With PBEsol, for the best-conducting or the mean polarisation, we obtain for LiLa3Se4 (Pm-3m) (wavelength: 633, thickness: 10) a photon energy at which the interband ε<sub>2</sub> reaches 1 for the best-conducting or the mean polarization of 1.02 eV. Calculations on As1 Sn1 Te3 (#160) with r2SCAN, for the best-conducting or the mean polarisation yield a photon energy at which the interband ε<sub>2</sub> reaches 1 for the best-conducting or the mean polarization of 0.34 eV. Calculations on InSb2Te4 (R-3m) with r2SCAN+rVV10, for the best-conducting or the mean polarisation yield a photon energy at which the interband ε<sub>2</sub> reaches 1 for the best-conducting or the mean polarization of 0.33 eV. Calculations on Al2 La3 O7 (#139) with r2SCAN, for the best-conducting or the mean polarisation yield a photon energy at which the interband ε<sub>2</sub> reaches 1 for the best-conducting or the mean polarization of 0.81 eV and a lowest plasmon energy for the most conductive or the average polarisation of 0.78 eV. Calculations on N2 Sm1 Ta1 (#194) with r2SCAN, for the best-conducting or the mean polarisation yield a photon energy at which the interband ε<sub>2</sub> reaches 1 for the best-conducting or the mean polarization of 0.75 eV. With r2SCAN, for the best-conducting or the mean polarisation, we obtain for In1 O1 Sc3 (#221) a photon energy at which the interband ε<sub>2</sub> reaches 1 for the best-conducting or the mean polarization of 0.43 eV. With r2SCAN, for the best-conducting or the mean polarisation, we obtain for As4 Sr3 Zn2 (#12) a photon energy at which the interband ε<sub>2</sub> reaches 1 for the best-conducting or the mean polarization of 1.09 eV. With r2SCAN, for the best-conducting or the mean polarisation, we obtain for simple cubic BaBiO<sub>3</sub> a photon energy at which the interband ε<sub>2</sub> reaches 1 for the best-conducting or the mean polarization of 2.73 eV and a lowest plasmon energy for the most conductive or the average polarisation of 1.80 eV. Calculations on Y2AsO (Pmmn) with r2SCAN, for the best-conducting or the mean polarisation yield a photon energy at which the interband ε<sub>2</sub> reaches 1 for the best-conducting or the mean polarization of 0.85 eV and a lowest plasmon energy for the most conductive or the average polarisation of 0.82 eV. With r2SCAN, for the best-conducting or the mean polarisation, we obtain for GeAs3Se6 (R3) (wavelength: 2070, thickness: 10) a photon energy at which the interband ε<sub>2</sub> reaches 1 for the best-conducting or the mean polarization of 0.43 eV.